compound; symmetry; system; method; remark; result
Ni1 V5; No. 65; -; r2SCAN; -; density of states within about 0.2 eV of the Fermi energy 1.179 states/eV per atom
La3In2Ga; P-3m1; +0.75% uniaxial strain along [11-20]; LDA; -; density of states within about 0.2 eV of the Fermi energy 0.673 states/eV per atom
Co1 Mg1 Mn1 Ni1; No. 216; -; HSE06; -; "density of states within about 0.2 eV of the Fermi energy 0.562 states/eV per atom; spin polarization P close to the Fermi level -51.43 %; largest atomic spin magnetic moment 4.109 μ_B"
Nb1 W3; No. 25; -; GAM; doubtful; density of states within about 0.2 eV of the Fermi energy 0.718 states/eV per atom